Crystal	System	Theory	Remark	Binding energy of 2 H relative to free atoms (positive = bound), with the Fermi level at the valence band maximum of amorphous InGaZn$_{4}$O$_{7}$ [eV]
an O vacancy with added 2 H near the interface of amorphous HfO2 on amorphous InGaZn4O7	0.9 Å into the amorphous InGaZn4O7 from interface 2	DFT-r2SCAN	one site in one model; a nearby site is lower; a lower state of another sort isn't counted; a lower structure may be missing; the passivant doesn't stay bonded at the defect; not checked against measurements	8.78